DFT (PBEsol) predicts that VNbCSn [P-6m2] has an enthalpy of formation of -0.48 eV/atom.
HSE06 hybrid DFT predicts that barium iron carbide (Ba3FeC4) [P-1] has a mean density of states in a window of roughly ±0.4 eV centred on E_F of 0.281 states/eV per atom, a near-E_F spin polarization of -10.67 % and a max. atomic spin moment m_s of 2.236 Bohr magnetons.
HSE06 hybrid DFT gives a neutral O interstitial in strontium titanium cobalt oxide (Sr4TiCoO8) [Cmmm] (28-atom simulation cell) a calculated width of the largest electronic gap close to E_F of 2.123 eV, a calculated ε(lowest unoccupied) − ε(highest occupied) of 2.123 eV and a max. atomic spin moment m_s of 0.982 Bohr magnetons.
DFT-LDA predicts that a neutral Na-on-Mg antisite in sodium magnesium iridium hydride (NaMgIrH6) [F-43m] (36-atom simulation cell) has a calculated width of the largest electronic gap close to E_F of 2.799 eV and a calculated ε(lowest unoccupied) − ε(highest occupied) of 0.000 eV.